Calculated properties

r2SCAN+rVV10 run on a shorted capacitor of polar (Pca21) Hf0.5Zr0.5O2 (001) between W(110) electrodes, 8 cation planes thick, ordered alloy, bcc W strained to fit the film, abrupt single-domain model, polarization counted from cubic fluorite, with La in place of all the outermost cations and 1/2 O removed for each outermost cation at its top interface, polarized toward the top interface (remark: not checked against measurements) finished: fraction of the bulk out-of-plane polarization retained at the center of the film = 99 %